Simulation summary

When TiNi3 (I4/mmm) is calculated with TM (remark: doubtful: it includes the strain energy of another functional's geometry), the formation energy is -0.4 eV/atom. In experiments on TiNi3 (DO24, P63/mmc), the formation enthalpy is -140 kJ/mol, or -0.36 eV/atom.